crystal  symmetry  case  theory  work function [eV]  lab value
NbW2Si6(001)  C2/m, no. 12  9.0 Å slab  PBE  4.23  -
IrGe(010)  Pnma, no. 62  7.1 Å slab  WC  4.77  -
PtNiGe2(100)  Pmn21, no. 31  5.5 Å slab  PBE  4.52  -
Cu3Au-type Au3Li(111)  -  11.5 Å slab  r²SCAN+D3(BJ)  4.67  -
YAuGe(11-20)  P63mc, no. 186  6.6 Å slab  PBEsol  4.22  -
Ni2B (dinickel boride)  I4/mcm, no. 140  (100) slab, 7.5 Å slab  LDA  4.71  -
BaPtSi  -  thin film exposing the (001) face, thickness t ≈ 10 Å (ordered-cell indices), Ga substitution at the outermost Pt sites  PBEsol  3.09  -
CoCu(001)  Pmmn, no. 59  5.0 Å slab  PBE  3.84  -
NiSi (nickel monosilicide)  Pmmn, no. 59  (100) slab, 7.4 Å slab  PBEsol  4.93  NiSi (Pnma): work function = 4.84 eV
NbMoSi4(100)  Cmmm, no. 65  4.6 Å slab  PBE  4.23  -
HfMnGe(10-10)  P-62m, no. 189  17.0 Å slab  PBEsol  3.83  -
Ti3Ag(111)  Pm-3m, no. 221  11.7 Å slab  r2SCAN  4.23  -
PdIr  R-3m  (10-11) surface, 7.1 Å film  PBE  5.12  -
CaSn  Cmcm  (010) surface, 16.9 Å film  LDA  2.77  -
InSb (indium(III) antimonide)  Pmmn, no. 59  (010) slab, 15.0 Å slab  PBE  4.32  InSb (zinc blende, F-43m): work function = 4.77 eV
B1 gallium(III) nitride(001)  -  6.3 Å slab  PBEsol  4.70  GaN (P63mc): work function = 4.1 eV